Simulation summary

Crystal	Space group	System	Theory	Remark	Result
Ho2HfO2N2	Pbam	(010) surface	r²SCAN	4f levels left out	ionization potential (IP) 3.5 eV
AgCd3	Pmmn	-	r²SCAN	-	transport spin polarisation Pt (negative for minority spin) 0.00 %; minimum plasma frequency over all directions 7.83 eV; maximum directional plasma frequency ωp,max 8.28 eV; electron mean free path–resistivity product λρ_0 11.3 10⁻¹⁶ Ω m²; ρ0λ along the optimal transport axis 11.0 10⁻¹⁶ Ω m²; product of bulk resistivity and mean free path along the least favourable axis 11.8 10⁻¹⁶ Ω m²
AsInKSbZn	Pnma	-	HSE06+D3	-	theoretical smallest valence-to-conduction band separation at the same k-point 0.52 eV; ρ 5.20 g/cc; energy relative to competing phases -2 meV atom⁻¹
ordered BeTe₀.₂₅S₀.₇₅	I4̄2m	-	G0W0@r2SCAN (with r2SCAN's spin-orbit coupling added)	-	theoretical minimum direct band gap (G0W0+SOC) 3.78 eV; theoretical difference between the direct and fundamental band gaps (G0W0+SOC) 0.06 eV
C₄NNb₅	I4/m	-	r²SCAN	-	volume per atom 11 Å3/atom
CaMoO₃	Pnma	-	r²SCAN	-	reflectance contrast between polarisations at 633 nm 5 points; avg. imaginary dielectric constant from band-to-band transitions (800–2500 nm) 4.6; average C_abs/V of a small sphere in water (λ = 700–1350 nm) 15.4 μm² per μm³; average C_abs/V of a small sphere in water (λ = 400–700 nm) 19.8 μm² per μm³
Al₂As₄SeSnZn₂	I4̄m2	-	HSE06	-	theoretical band gap Eg 0.8 eV
Cs₄Se₄V	P4₂/nmc	-	r²SCAN	-	bulk modulus K 16 GPa